First-principles data

formula; symmetry; method; theoretical onset above band gap [eV]; onset of direct absorption at 10 per μm [eV]; direct absorption at 589 nm [per μm]; efficiency of an ideal solar cell 0.5 μm thick by direct absorption [%]
HfTiRh2Bi2; #6; r²SCAN shifted to the HSE06 gap; 0.09; 1.75; 28; 30.4
Sr3Fe2IrO9; P-3m1; r²SCAN+U shifted to the HSE06 gap; 0.39; 2.30; 4.2; 18.3
Sr2MgHfS5; #36; r²SCAN shifted to the HSE06 gap; 0.36; 3.82; 0.00; 8.4
Rb2Nb6VCl18; #148; r²SCAN+U shifted to the HSE06 gap; 0.01; 1.61; 2.6; 23.5